* bare NiSi(010), in the setting Pnma, whose b is the shortest axis, recoil ejection of Si from the surface, kick along the outward normal to the Si atom, which has 4 Si-Ni and 1 Si-Si bonds to the surface and lies 0.01 Å below the highest atom, 1.13 nm² cell at 0 K, one trajectory after a recoil of 7.208 eV: r²SCAN molecular dynamics normal kinetic energy of the Si atom at 77.07 fs 0.86 eV, normal kinetic energy of the Si atom at 102.76 fs 0.46 eV, normal kinetic energy of the Si atom at 135.76 fs 0.23 eV
* a-SiO2 bearing 4.1 Si–CH3 groups per nm², recoil ejection of Si from the surface, single trajectory, Si bonded to 4 O atoms of the slab and 5.60 Å lower than the highest atom, given 28.22 eV of kinetic energy along the outward normal, 1.45 nm² supercell, T = 0 K: r²SCAN molecular dynamics (remark: a learned potential made the glass) normal kinetic energy of the Si atom at 3.97 fs 24.08 eV, normal kinetic energy of the Si atom at 8.38 fs 18.95 eV, normal kinetic energy of the Si atom at 12.32 fs 16.86 eV, normal kinetic energy of the Si atom at 17.44 fs 13.07 eV, normal kinetic energy of the Si atom at 23.29 fs 10.01 eV, normal kinetic energy of the Si atom at 30.13 fs 6.95 eV